Calculated properties

beta-LaSc3(BO3)4, neutral oxygen vacancy, O-rich regime / DFT-r2SCAN / formation energy 6.67 eV
magnesium ruthenium oxide (MgRuO4) [P2/c, No. 13], neutral oxygen vacancy, O-rich regime / DFT-r2SCAN / formation energy 1.79 eV